{"formula": "NbAgS2", "sg": "#186", "xc": "r²SCAN+rVV10", "calculated band-gap energy [eV]": 0.00}
{"formula": "orthorhombic YLaO3", "sg": "#62", "xc": "hybrid DFT (HSE06)", "calculated band-gap energy [eV]": 6.31}
{"formula": "Co2Rh4Be3Al2", "sg": "I4/mmm", "case": "temperature: 1600", "xc": "PET-OMat", "thermal expansion anisotropy (α_max − α_min along the cell axes) from 300 K to 1600 K in MD with a universal potential [ppm/K]": 3.4}
{"formula": "VFeNiO5", "sg": "#15", "xc": "r²SCAN+U", "bulk elastic modulus [GPa]": 145}
{"formula": "Ba2BeN2", "sg": "C2/m", "xc": "DFT (r2SCAN)", "cell volume per atom [Å3/atom]": 19.8}
{"formula": "La2NiInO6", "sg": "P-1", "xc": "r²SCAN+U", "remark": "the magnetic order is undecided", "total magnetic moment per atom [μB/atom]": 0.10}
{"formula": "FeCoIrPt", "sg": "P4/mmm", "xc": "DFT (r2SCAN)", "largest atomic magnetic moment [μ_B]": 3.30, "magnetic polarization J [T]": 0.00, "Fermi-level spin polarization magnitude [%]": 0.00, "energy change from FM to the most stable non-FM ordering [meV per magnetic atom]": -71}
{"formula": "Pd8NiSr3", "sg": "#160", "xc": "DFT-PBEsol", "ΔEf [eV atom⁻¹]": -0.45}
{"formula": "Ti3MgO4", "sg": "#221", "xc": "r²SCAN+U", "mass density [g cm⁻³]": 4.65, "ΔE vs. competing phases [meV per atom]": 147}
{"formula": "Bi4Sn2AuNi", "sg": "#12", "xc": "r²SCAN+rVV10", "cell volume per atom [Å3/atom]": 27.6}
{"formula": "Cs4Pt(N3)2", "sg": "I-42d", "case": "(001) surface", "xc": "r²SCAN+rVV10", "E_surf [J m-2]": 0.24}
{"formula": "MoFeSi", "sg": "P-62m", "xc": "DFT (r2SCAN)", "total magnetic moment per atom [μB/atom]": 0.87}